DFT results

Pb3Sn2S5 [C2/m] by LDA (remark: doubtful: the k-points may have missed a band edge, or a crossing of bands) => computed minimum direct band gap 0.450 eV
ZrSiO4 [I41/amd], (110) surface, 9.4 Å film by HSE06@PBE => computed minimum direct band gap 6.390 eV
RbLiF2 [C2/c], (001) surface, 3.9 Å film by PBE (remark: doubtful) => computed minimum direct band gap 5.592 eV
delafossite LaCuO2 [R-3m], (11-20) surface, 9.5 Å film by PBE => computed minimum direct band gap 1.929 eV